Simulation summary

Formula & Space group & Method & Remark & Result \\
\hline
Ba$_4$CoTa$_{10}$O$_{30}$ & Imm2, no. 44 & r2SCAN+U & - & effective valence band density of states (300 K) 5.7e+19 per cm³; ΔE to next VB (same spin) 0.12 eV; energy separation between the spin-up and spin-down valence-band maxima 0.18 eV \\
Ca$_2$Ir$_2$B & Immm, no. 71 & DFT-r2SCAN & - & mean Bader basin volume V$_{Bader}$ of Ca 13.3 Å³; mean Bader basin volume V$_{Bader}$ of Ir 26.5 Å³; mean Bader basin volume V$_{Bader}$ of B 9.8 Å³ \\
BeBrF & P2$_1$/c, no. 14 & r2SCAN+rVV10 & - & average electron effective mass 0.44 m_0 \\
Tl$_4$Pm$_3$YS$_8$ & R$\bar{3}$m, no. 166 & r2SCAN+rVV10 & - & average electron effective mass 1.10 m_0 \\
Y5Pd2Al4 & Pbam & DFT-r2SCAN & - & orbital-resolved DOS at E$_F$ for Y 4d (eV⁻¹ per Y atom) 0.75; orbital-resolved DOS at E$_F$ for Pd 4d (eV⁻¹ per Pd atom) 0.12; orbital-resolved DOS at E$_F$ for Al 3p (eV⁻¹ per Al atom) 0.38 \\
BiCuRuO$_5$ & C2/c, no. 15 & DFT-r2SCAN & - & DOS at the Fermi level (SOC included) 0.06 per eV per atom \\
tetragonal Mg2IrBi & P4/mmm, tetragonal & DFT-HSE06 & - & calculated band gap with SOC 0.00 eV \\
RbPbPdF$_6$ & Imma, no. 74 & DFT-r2SCAN & - & number of electrons in occupied 4p states per Rb atom 6.0; VBM-referenced center of mass of the occupied Rb 4p partial DOS -8.79 eV; number of electrons in occupied 6s states per Pb atom 1.9; VBM-referenced center of mass of the occupied Pb 6s partial DOS -5.25 eV; number of electrons in occupied 6p states per Pb atom 0.6; VBM-referenced center of mass of the occupied Pb 6p partial DOS -3.91 eV \\
monoclinic Rb2LaPrO4 & P2/m, monoclinic & DFT-HSE06 & 4f levels left out & calculated smallest direct band-gap energy E$_g$,dir 4.69 eV \\
EuBe$_{13}$ & Fm$\bar{3}$c, no. 226 & DFT-r2SCAN & - & mean atomic volume 10 Å³/atom \\
NiGeO$_3$ & Pmma, no. 51 & r2SCAN+U & - & average electron effective mass 0.34 m_0 \\
Ba$_2$PdRuO$_6$ & I4/m, no. 87 & DFT-r2SCAN & - & magnetic moment per atom 0.0 Bohr magnetons per atom \\